{"compound": "stannite-type Cu2ZnGeS4", "method": "HSE", "calculated largest energy gap near the Fermi level [eV]": 1.697, "calculated gap between the highest occupied and lowest unoccupied levels [eV]": 1.697, "observed": "band gap = 2.25 eV (stannite, 300 K, direct)"}
{"compound": "AlInGa6Te6S2", "space_group": "Cm, #8", "method": "PET-OMat-S+D3(BJ) (machine-learned potential)", "volume [A^3/atom]": 28.3}
{"compound": "(10-10)-oriented Mg3Ir2RhIn3 surface", "space_group": "P-62m, #189", "system": "film 19.9 angstroms in thickness", "method": "HSE", "electron work function [eV]": 4.09}
{"compound": "Ca2Nb4Ir3Pt", "space_group": "Amm2, #38", "method": "HSE", "volume [A^3/atom]": 20.6}
{"compound": "SbSeCl", "space_group": "P63mc", "method": "HSE06+D3", "volume [A^3/atom]": 28.7}
{"compound": "TiW2NbSe8", "space_group": "P-6m2", "system": "In substituting for W, 25% In", "method": "optPBE-vdW", "mean density of states in a window of roughly ±0.4 eV centred on EF [states/eV per atom]": 0.435}
{"compound": "Y3As2PO12", "space_group": "C222, #21", "method": "HSE", "volume [A^3/atom]": 21.9}
{"compound": "Ti2NbAl3", "space_group": "Cmmm, #65", "method": "rev-vdW-DF2", "mean density of states in a window of roughly ±0.4 eV centred on EF [states/eV per atom]": 0.710}
{"compound": "MgHf2Ni2", "space_group": "P4/mbm", "system": "(100) surface, 14.4 Å film", "method": "r2SCAN+rVV10", "electron work function [eV]": 3.95}
{"compound": "CaAg3In", "space_group": "I4mm", "system": "(100) surface, 10.3 Å film", "method": "N12", "electron work function [eV]": 3.32}
{"compound": "Ti2VC2", "space_group": "C2/m", "system": "(001) surface, 16.6 Å film", "method": "GGA-PBEsol", "electron work function [eV]": 3.06}
{"compound": "Ti2Nb2Mo2CoCu", "space_group": "P-4m2, #115", "method": "AM05", "net magnetization [μ_B/atom]": 0.03}